Computed values

Q: What does r²SCAN give for La3Co2Ni7 (R-3m)?
A: The net magnetic moment is 0.00 μB per atom.

Q: What does r²SCAN give for Ir₃Rh₃Zr₂ (Pmmm)?
A: The unscreened plasma energy of free electrons is 5.97 eV, the least unscreened plasma energy over polarisations is 5.41 eV, the lowest plasmon is 12.59 eV, the plasmonic quality −ε1/ε2 at 633 nm is 0.09, the sunlight absorbed by an opaque piece is 37 % and the daylight through a 10 nm film is 23 %.

Task: estimate the r²SCAN result for AuSc3O6 (P-1).
Answer: formation energy -2.92 eV per atom

Task: estimate the r2SCAN+U result for quadruple perovskite Fe₄Cu₃NdO₁₂.
Answer: field gradient Vzz (Nd) 0.00 ×10²¹ V/m², field gradient Vzz (Cu) -13.5 ×10²¹ V/m², field gradient's asymmetry (Cu) 0.25, quadrupole coupling size (Cu) 71.6 MHz, highest NQR line (Cu) 36.2 MHz and field gradient Vzz (Fe) -0.49 ×10²¹ V/m²

Q: What does r2SCAN+U+rVV10 give for Tl₂FeSe₂O₆ (C2/m)?
A: The mean electron effective mass is 0.71 electron masses.

Q: What does r²SCAN give for Al₂Ni₅Fe (Pbam) (remark: metallic, and in good metals electrons carry most of the heat)?
A: The bulk over shear modulus is 2.17, the longitudinal sound speed is 6.48 km/s, the transverse sound speed is 3.46 km/s, the mean sound speed is 3.87 km/s, the Debye temperature is 514 K and the minimum lattice thermal conductivity is 1.5 W/(m K).

Task: estimate the r²SCAN result for TaNbW2 (P4/mmm).
Answer: interband ε2 (0.5 eV) 32, interband ε2 (0.75 eV) 25, interband ε2 (1 eV) 23, interband ε2 (1.25 eV) 22, interband ε2 (1.5 eV) 23 and interband ε2 (2 eV) 16

Q: What does r2SCAN+U give for NiTi2O2(PO4)2 (P21/c)?
A: The electron density of states mass is 15 m_e, the effective density of conduction states at 300 K is 1.5e+21 per cm³, the distance to the next conduction band of its spin is 0.00 eV, the distance to the conduction bottom of the other spin is 0.02 eV, the hole mass is 4.8 m_e and the hole density of states mass is 2.5 m_e.